First-principles data

| Compound | Symmetry | Case | Theory | Remark | Result |
|---|---|---|---|---|---|
| TiCuGeSi | P4/nmm | (101) surface, 10.0 Å film | PBEsol | - | DOS near E_F (about ±0.2 eV) 0.649 states/eV per atom |
| SrCaAg₂ | - | (110) film, slab thickness of about 11 Å | r2SCAN | - | DOS near E_F (about ±0.2 eV) 0.721 states/eV per atom |
| Mg₄IrRhGe₂ | P6̄m2 | - | HSE06 | - | calculated electronic band gap 0.0 eV |
| (100) CsRbBr₂F₂ surface | I4mm | 4.2 Å thick film | HSE06 | - | mean distance to the closest neighbouring atom 2.516 Å; film thickness t from the outermost nuclear positions 2.897 Å; minimum nearest-neighbour distance 2.342 Å |
| Sc₃RhAu₂ | P4/mmm | - | r2SCAN | doubtful | DOS near E_F (about ±0.2 eV) 0.664 states/eV per atom |
| (110) Sc₄FeGa surface | C2/c | 12.5 Å thick film | mBEEF | - | E_vac − E_F 3.5 eV |
| MnIrCoAl | F-43m | (110) surface, 6.2 Å film | PBEsol | - | mean distance to the closest neighbouring atom 2.461 Å; film thickness t from the outermost nuclear positions 4.314 Å; minimum nearest-neighbour distance 2.371 Å |
| Ba2Ta5O9 | P4/mmm | S substituting for O (site 1 of 4), 1 in 18 | LDA | - | DOS near E_F (about ±0.4 eV) 0.209 states/eV per atom |